First-principles data

Y$_{6}$SbTe$_{3}$Se$_{2}$ (space group C2/m) by r²SCAN+rVV10 → bulk modulus 71 GPa
V$_{6}$SnAs (space group Pm$\bar{3}$) by r2SCAN → bulk modulus 189 GPa